DFT results

rhombohedral MgHg₂Zn₂Te₅ (No. 160); DFT (r2SCAN); mean electron effective mass 0.07 m_e
tetragonal IrNi₂ (No. 139), (001)-oriented surface, 10.3-Å-thick slab; HSE12; work function 4.68 eV